Simulation summary

compound & symmetry & theory & result \\
\hline
rhombohedral VTe$_2$ & R3m & BEEF-vdW & total magnetic moment per atom 0.33 Bohr magnetons per atom \\
trigonal Ba$_2$CdO$_3$ & P-3m1 & LAK & calculated energy band gap 2.36 eV \\
tetragonal LaPdSi & I4$_1$md & PBEsol+DMFT & long-time d-shell moment in the paramagnet (maximum over sites) 0.012 Bohr magnetons; maximum equal-time d-shell moment 0.754 Bohr magnetons; QP mass enhancement 1.007 \\
hexagonal ZnWN$_2$ & P6$_3$/mmc & PET-OMAD-S (machine-learned potential) & lowest optical-branch frequency at the BZ center (negative for an imaginary mode) 38.15 cm^-1 \\